Formula, Space group, System, Functional, Atomic volume [Å³/atom]
Ni3PtGe2Si2, Pm, "(100) biaxial strain, ε = +1%", PET-OMat-S (machine-learned potential), 14